Computed values

Y3ZnGa2, (110)-oriented film, roughly 10 Å in thickness, outermost Ga sites occupied by Al by DFT-PBEsol -> E_vac − E_F 3.61 eV
Pb3Zn2S5 [#8], S_{Pb}^{0} defect (site 3 of 3), 30 atoms per supercell by hybrid DFT (HSE06) -> calculated largest gap near E_F 1.503 eV, calculated energy of the lowest unoccupied state relative to the highest occupied state 1.503 eV
Bi4Si3O12 [I-43d], Te substituting for Bi, 1 in 8 by DFT-PBEsol -> net spin magnetization integrated over the cell 1 Bohr magnetons
chromium antimony triselenide [#62], Ni_{Cr} defect, 1 out of 8 by DFT (LDA) -> net spin magnetization integrated over the cell 20 Bohr magnetons, highest spin magnetic moment among all atomic sites 3.334 Bohr magnetons
TmZnSn2 [#129] by DFT-PBEsol -> mean atomic volume 22.3 Å^3/atom
Ti6PdSb [#200], Mg_{Ti} defect, 4.17% Mg doping by DFT (r2SCAN) -> electronic density of states near the Fermi level (within about 0.4 eV) 1.069 states/eV per atom
(11-20)-oriented TiAgIn surface [#194], 9.3 Å thick film by PET-OMAD-S (machine-learned potential) -> E_surf 1.23 J/m2
Sc2NbZn [#123] by N12 (remark: without LO-TO splitting) -> highest Γ-point phonon frequency 222 cm-1
Bi2Sb2STe5 [#8], V_{Sb}^{0} defect (site 2 of 2), 30 atoms per supercell by HSE06+D3(BJ) -> calculated largest gap near E_F 0.737 eV, calculated energy of the lowest unoccupied state relative to the highest occupied state 0.000 eV
Y3CuGa2Al3 [#157], Y_{Ga}^{0} defect, 27 atoms per supercell by v2-sregTM -> electronic density of states near the Fermi level (within about 0.4 eV) 0.479 states/eV per atom
Ti3Ta3Si4 [#5], V_{Ti}^{0} defect (site 2 of 2), 30 atoms per supercell by HSEsol -> electronic density of states near the Fermi level (within about 0.4 eV) 0.345 states/eV per atom
SrNi4Ga2 [#140] by DFT (r2SCAN) -> unit-cell edge length a 7.527 Å, cell parameter along the c axis 7.371 Å, density 7.347 g/cm³, mean nearest-neighbour distance 2.495 Å, smallest interatomic separation 2.377 Å
Zr3RhNi2Ga3 [P-62m], (10-10) surface, 6.0 Å film by hybrid DFT (HSE06) -> E_vac − E_F 3.95 eV
V2W3N5 [#187], Vac_{V}^{0} defect, vs. pure elements, 40 atoms/cell by WC (remark: doubtful: it includes the strain energy of another functional's geometry) -> energy of formation 3.58 eV
α-cristobalite silica [#92], Nb_{Si} defect, 6.25% Nb doping by hybrid DFT (HSE06) -> unit-cell edge length a 5.148 Å, cell parameter along the c axis 7.085 Å, avg. dopant–NN distance (4 neighbors) 1.910 Å, relative variation of the volume per atom 3.472 %
InGa3Se3S, Zn_{Ga} defect (next to 1 In, 1 S and 2 Se) in a sheet, 1 out of 12 by hybrid DFT (HSE06) (remark: doubtful) -> ionisation energy 6.13 eV